Simulation summary

Ba2SrCaTi4O12 [No. 107] by vdW-DF-cx (remark: doubtful: it includes the strain energy of another functional's geometry) → energy of mixing ΔE_mix (reference states: BaSrTi2O6 and BaCaTi2O6, both in space group P4mm) 1.069 meV/atom